Calculated properties

the gas-phase reaction Ru(C2H5)Cp(CO)2 + Si(OH)(OSiH3)3 → RuCp(OH)(CO)2 + Si(OSiH3)3(CH2CH3), second reactant: a molecular model of a lone silanol; surface modeled: silica by transition-state theory with Eckart tunneling on PW6B95-D3(BJ)//ωB97X-D3(BJ) (remark: not checked against measurements) -> log₁₀ of the second-order rate constant (cm³ molecule⁻¹ s⁻¹) in the infinite-pressure limit at 100 °C -49.0, log₁₀ of the second-order rate constant (cm³ molecule⁻¹ s⁻¹) in the infinite-pressure limit at 200 °C -42.5, log₁₀ of the second-order rate constant (cm³ molecule⁻¹ s⁻¹) in the infinite-pressure limit at 300 °C -38.2, log₁₀ of the second-order rate constant (cm³ molecule⁻¹ s⁻¹) in the infinite-pressure limit at 400 °C -35.1
diamond cubic Si [Fd-3m, cubic], substitutional W impurity, charge 0, spin 1, about Td symmetry, nucleus: Si with 4 Si at 2.36 Å, 3.88 Å from the atom with the most spin, mean of 12 alike by r2SCAN on HSE06 geometries -> spin-up minus spin-down electron count in the atom's Voronoi cell 0.021 electrons
antipolar orthorhombic (Pbca) ZrO2 where Ge occupies 3.12% of the cation sites and uncompensated vacancies occupy 3.12% of the O sites, cell and ions relaxed to zero stress, single Zr31GeO62 SQS cell by r2SCAN+rVV10 (remark: not checked against measurements) -> shortest pseudocubic lattice parameter 5.022 Å, intermediate pseudocubic lattice constant 5.094 Å, longest pseudocubic lattice constant 5.264 Å
alpha-Ti, substitutional Cd impurity by PBEsol (remark: this method missed its lab check) -> ΔEf at a hydrostatic volume change ΔV/V0 = -1.5% 28 meV, ΔEf at a hydrostatic volume change ΔV/V0 = +1.5% -27 meV, change in defect formation energy at -2% biaxial strain in the (001) plane -3 meV, change in defect formation energy at +2% biaxial strain in the (001) plane 18 meV, formation energy change ΔE_form (uniaxial stress ∥ [100], -1% strain) -1 meV, formation energy change ΔE_form (uniaxial stress ∥ [100], +1% strain) 3 meV
gas-phase EI fragmentation GaCl2(NC4H8) + e⁻ → [GaCl(NC4H8)]⁺ + Cl + 2e⁻, ligand: pyrrolidino by r2SCAN-D4//ωB97X-D3(BJ) (remark: not checked against measurements) -> reaction threshold energy from thermochemistry at 0 K 11.41 eV
ZrSiO4 [I41/amd], Gd on Si's site, in the growth that favours it most, with chemical potentials relative to the elements of -8.08 eV for Gd and -7.11 eV for Si by r2SCAN with HSE06 band edges (remark: not converged with the cell's size; the guest's 4f shell is frozen; not checked against measurements) -> E_form at the VBM (q = +3) 2.67 eV, E_form at the VBM (q = +2) 3.05 eV, E_form at the VBM (q = +1) 4.44 eV, E_form at the VBM (q = -1) 7.73 eV, energy of defect formation with the Fermi level at the gap centre 4.50 eV
vapor-phase oxidative addition (OA) step CuCl + NH3 → CuH(NH2)Cl by CCSD(T)//ωB97X-D3(BJ) (remark: the same calculation in ωB97M-V missed its lab check on activation energies; its basis overbinds saddles with such heavy atoms, so the barrier is probably too low) -> Δ‡H at 298 K (triplet PES, referenced to separated reactants) 269.0 kJ mol⁻¹
amorphous 3:1:2 indium-gallium-zinc oxide, O atom (bonded to 3 In and 1 Zn; 3.22 Å from the defect) at an O vacancy (charge 0; the missing O was bonded to 2 In and 1 Ga; nearest metals In at 1.5 Å, In at 1.6 Å, Ga at 2.9 Å, Ga at 3.1 Å and In at 3.4 Å) by r2SCAN (remark: such values missed their lab check; a learned potential made the glass; it may ionize in a larger cell; includes a lasting rearrangement of the glass) -> ¹⁷O quadrupole coupling constant (C_Q) -1.91 MHz, ηQ 0.65
Ga,Sc-codoped polar orthorhombic (Pca2_1) Hf0.5Zr0.5O2 with Ga on 3.12% and Sc on 3.12% of the cation sites and compensating vacancies on 1.56% of the O sites, mechanically free, single SQS configuration Hf15Zr15GaScO63, uniform polarization flip, spacer layers turn polar and polar layers turn into spacers by PBEsol (remark: not checked against measurements; another path to the same state is lower) -> activation barrier for ferroelectric switching 99.1 meV per formula unit
gas-phase ion-pair formation e⁻ + FeCp2 → FeCp⁺ + Cp⁻ + e⁻ by B2GP-PLYP-D3(BJ)//ωB97X-D3(BJ) (remark: not checked against measurements) -> reaction threshold energy from thermochemistry at 0 K 9.58 eV
fcc Co, substitutional Zn impurity by RPBE (remark: this method missed its lab check) -> triply degenerate eigenvalue of the elastic dipole tensor (> 0 for dilatation of the crystal) 2.9 eV
reaction H2O* + O* → 2 OH* on Si-terminated tetragonal MoSi2(112) precovered with 14.5 O per nm², cell cross-section 1.24 nm^2 by harmonic transition-state theory on rev-vdW-DF2 (remark: this method missed its lab check on clean surfaces' barriers; the surface itself rearranges; the layer rearranges into a lower form than its reference; the layer has a lower arrangement that the search missed; may include a further rebuilding of the surface) -> log10(k_rev/s⁻¹) at 300 °C, per site at unit coverages 11.1
NbNiP [Pnma], r2SCAN structure, axes b < a < c by HSE06 -> ballistic conductance per unit area across the (001) plane 0.169 ×10¹⁵ S/m², ballistic conductance per unit area across the (100) plane 0.150 ×10¹⁵ S/m², ballistic conductance per unit area across the (010) plane 0.157 ×10¹⁵ S/m², ballistic conductance per unit area across the (110) plane 0.159 ×10¹⁵ S/m², ballistic conductance per unit area across the (101) plane 0.166 ×10¹⁵ S/m², ballistic conductance per unit area across the (011) plane 0.161 ×10¹⁵ S/m²
bare W(110) slab, O atom (in CO; bonded to C, and to 2 W of the surface) of reacted W(CO)6 (split into C5O5W (on W) and CO (on W)), coverage 0.88 × 10¹⁴ cm⁻² by r2SCAN ΔSCF on r2SCAN+rVV10 geometries (remark: its lab check passed, but had no case like this; other products may be lower) -> Fermi-referenced O 1s XPS binding energy calibrated to a single measured peak 531.90 eV
gas-phase dissociative ionization e⁻ + TaCl5(NCMe) → TaCl5⁺ + MeCN + 2 e⁻, NCMe: acetonitrile by r2SCAN-D4//ωB97X-D3(BJ) (remark: not checked against measurements) -> reaction threshold energy from thermochemistry at 0 K 10.93 eV
added Cu atom in a-SiO2, q = 0, average of the lowest-energy sites of the cells by r2SCAN (remark: a learned potential made the glass) -> QB(Cu) 0.41 e, N↑ − N↓ 1 Bohr magnetons